Calculated properties

amorphous WO<sub>3</sub> slab with a surface OH density of 4.1 per nm², modeling the native oxide on tungsten, reaction O-H* + Ru(EtCp)(NC4H4) → O-Ru(NC4H4)* + EtCpH (Ru(EtCp)(NC4H4) = (ethylcyclopentadienyl)(pyrrolyl)ruthenium), surface cell area 1.46 nm², p = 10 Pa by transition-state theory on optB88-vdW//r2SCAN+rVV10 (remark: r2SCAN+rVV10 missed its lab check on sticking probabilities; a lower path may exist; one patch of a glass that a learned potential made) -> log10(r<sub>net</sub> / s⁻¹) per site at 150 °C, competing reactions neglected -9.6, log10(r<sub>net</sub> / s⁻¹) per site at 250 °C, competing reactions neglected -4.5, log10(r<sub>net</sub> / s⁻¹) per site at 350 °C, competing reactions neglected -3.0, log10(r<sub>net</sub> / s⁻¹) per site at 450 °C, competing reactions neglected -2.0
distorted cubic TaN(100), bare, reaction C4H12NSi* + NH3 → C4H14N2Si + H* at a full inhibitor layer of bis(dimethylamino)dimethylsilane (bound by SiMe2(NMe2)2 → SiC4H12N* + C2H6N*; 1.3 per nm²), surface cell area 1.54 nm², p = 10 Pa by transition-state theory on rev-vdW-DF2//r2SCAN+rVV10 (remark: r2SCAN+rVV10 missed its lab check on layers' densities and losses; a structure isn't fully relaxed; from a constrained structure, not a true saddle; its electronic state is in doubt; the ideal slab's distortion is peculiar to this cell; with estimated vibrations) -> log10(r<sub>net</sub> / s⁻¹) per site at 150 °C, competing reactions neglected -18.0, log10(r<sub>net</sub> / s⁻¹) per site at 250 °C, competing reactions neglected -14.0, log10(r<sub>net</sub> / s⁻¹) per site at 350 °C, competing reactions neglected -11.2, log10(r<sub>net</sub> / s⁻¹) per site at 450 °C, competing reactions neglected -9.2